First-principles data

Compound; Space group; Case; Theory; γ_surf [J m⁻²]
Ni₂La₃Ge₄ (001); C2/m, monoclinic; top layer Ge, then La; r²SCAN; 1.08